Simulation summary

* gas-phase complex formed between MoCl₅ and (CH₃)₂NNH₂ before protolysis releases HCl and leaves Mo(CH₃N(CH₃)NH)Cl₄, doublet: ωB97X-D3(BJ) entropy at 298 K and 1 bar relative to the separated reactants -199.5 J/(mol K), total Hirshfeld charge on the first reactant's atoms -0.52 e, net spin population on the first reactant's atoms 0.99
* gas-phase dissociation SnH3(vinyl)⁺ (rearranged) → SnH3⁺ + C2H3: ωB97M-V//ωB97X-D3(BJ) (remark: not checked against measurements) dissociation energy at 0 K 3.06 eV
* Ta substituting for Al at the Σ3 (112)[11̄0] symmetric tilt grain boundary in CsCl-type RuAl, 1.15 solute atoms per nm²: RPBE (remark: not checked against measurements) segregation energy from the same sort of site in bulk RuAl (negative if bound) (most stable site) -0.15 eV
* the reaction Ti(N(CH3)2)2(Cp)* → Ti(N(CH3)2)2* + (Cp)* on Al-terminated Al3Ti(110): r2SCAN+rVV10//rev-vdW-DF2 (remark: this method puts whole depositions too far uphill; may include the slab's own magnetism) reaction energy (each species adsorbed separately) 0.52 eV